Compound & Symmetry & Theory & Result \\
\hline
Mg₂ZnTe₃ & Cc & r2SCAN+rVV10 & crystallographic density Dx 4.35 g/cm³; decomposition energy (negative if stable) 14 meV/atom; atomization energy per atom 2.99 eV per atom \\
Sc₃As₂Te & I4/mmm & r²SCAN & crystallographic density Dx 5.15 g/cm³; decomposition energy (negative if stable) 90 meV/atom; atomization energy per atom 4.83 eV per atom; DOS at EF 0.32 per eV per atom \\
OsPdSb6 & C2/m & r2SCANh & crystallographic density Dx 8.36 g/cm³; decomposition energy (negative if stable) -57 meV/atom \\
SiBr₂Cl₂ & C2/c & r2SCAN+rVV10 & crystallographic density Dx 2.82 g/cm³; decomposition energy (negative if stable) 9 meV/atom; atomization energy per atom 3.27 eV per atom \\